DFT results

Calculations on InAgTi in C2/m, monoclinic with LDA yield a mean density of states in a window of roughly ±0.2 eV centred on EF of 0.929 states/eV per atom, a degree of spin polarisation around EF of -9.48 % and a largest atomic spin magnetic moment of 0.241 Bohr magnetons.
With r²SCAN, we obtain for Y5CN4(11-20) in R-3m, rhombohedral (6.9 Å slab) a mean density of states in a window of roughly ±0.2 eV centred on EF of 0.416 states/eV per atom.
With r²SCAN, we obtain for Nb3Hf2C2N3(100) in C2/m, monoclinic (9.2 Å slab) a mean density of states in a window of roughly ±0.2 eV centred on EF of 0.491 states/eV per atom.
With SOGGA, we obtain for the (100) surface of Co3Ag2Al in C2/m (8.1 Å film) a mean density of states in a window of roughly ±0.2 eV centred on EF of 1.025 states/eV per atom, a degree of spin polarisation around EF of -65.29 % and a largest atomic spin magnetic moment of 1.696 Bohr magnetons.
Calculations on a (10-10) film of Sc3Ru2NiSn3 (about 13 Å thick (on the ordered crystal's own axes), with Hf for the outermost Sc) with MGGAC yield a mean density of states in a window of roughly ±0.2 eV centred on EF of 0.555 states/eV per atom.
With HSE06, we obtain for Pt2SrSi(11-20) in P6222, hexagonal (4.1 Å slab) a mean density of states in a window of roughly ±0.2 eV centred on EF of 0.276 states/eV per atom.
Calculations on the (010) surface of Sr3Al2Si2 in Immm (4.8 Å film) with PBEsol yield a mean density of states in a window of roughly ±0.2 eV centred on EF of 1.002 states/eV per atom.
With N12, we obtain for BiZrY(100) in P4/nmm, tetragonal (8.6 Å slab) a mean density of states in a window of roughly ±0.2 eV centred on EF of 1.206 states/eV per atom.